Calculated properties

We ran r2SCAN meta-GGA on Hg3 Pb2 Se2 Te3 (C2/m) and found that its mean distance d_avg of the 6 nearest atoms from the Pb site is 3.185 Å.
We ran r2SCAN+D3(BJ) on C6NH6Br3 (P21/m) and found that its lattice constant a is 8.282 Å, its b is 6.497 Å, its c-axis length is 8.496 Å, its calculated density is 2.512 g/cc, its ⟨d_NN⟩ is 1.299 Å and its β angle of the conventional unit cell is 106.3 degrees.
When Ag3 Au1 La4 (P4/mmm) (at 4 GPa) is calculated with DFT (PBEsol), the V/N is 24.7 Å^3/atom.
When Mg1 Pd2 Pt1 (P4/mmm) is calculated with PET-OMat-S (machine-learned potential), the polycrystalline shear modulus in the Voigt-Reuss-Hill approximation is 42.24 GPa, the E_VRH is 115.3 GPa, the C11 is 166.4 GPa, the C12 is 123.3 GPa, the C13 is 133.4 GPa and the C33 is 174.8 GPa.
We ran r2SCAN meta-GGA on Ga1 Nb2 (I4/mmm) and found that its Debye temperature Θ_D from the average sound velocity is 367.7 K.
We ran r2SCAN meta-GGA on Ag3BiSe4 (Fmm2) and found that its calculated E_g is 0.00 eV.
When Ba1 O6 Pb1 Sn2 (Amm2) is calculated with DFT (PBEsol), the enthalpy of formation is -1.91 eV/atom.
We ran TASK on selenium (C222_1) ([010] axis strained uniaxially by -2%) (remark: doubtful) and found that its average electron effective mass is 0.76 m_e.
When NbW3S4Se4 (Imm2) is calculated with vdW-DF-C09, the density of electronic states g(E) within roughly 0.4 eV on either side of the Fermi level is 0.306 states/eV per atom.
We ran PET-OMAD-S (machine-learned potential) on Ag1 Cl3 Mg1 (P2_1/m) and found that its bulk elastic modulus is 14 GPa.
We ran r2SCAN0 on tantalum(V) nitride (Cmcm) and found that its calculated E_g is 3.17 eV.
We ran mBEEF on AgGaTe2 (F-43m) (remark: doubtful: it includes the strain energy of another functional's geometry) and found that its energy difference ΔE with respect to the P-4m2 ordered configuration is 77.90 meV atom⁻¹.